{"compound": "CeLi₂Au₃", "space_group": "P4/mmm, No. 123", "method": "hybrid DFT (HSE06)", "calculated Eg [eV]": 0.00}
{"compound": "ordered Au₂HfSe₂.₅S₀.₅", "space_group": "Pm, No. 6", "method": "PET-OMat-S (machine-learned potential)", "remark": "without LO-TO splitting", "highest phonon wavenumber at q = 0 (without LO–TO splitting) [1/cm]": 312}
{"compound": "Nb₃V", "space_group": "Cmcm, No. 63", "method": "DFT-PBEsol", "average volume per atom [Å³/atom]": 16.4}
{"compound": "C12H12Br4CuN2", "space_group": "P-1", "system": "+0.8% biaxial strain in the (100) plane", "method": "r²SCAN+rVV10", "remark": "doubtful: a missing or small moment may come from starting with too little spin, or none", "electronic density of states near the Fermi level (within about 0.4 eV) [states/eV per atom]": 0.085}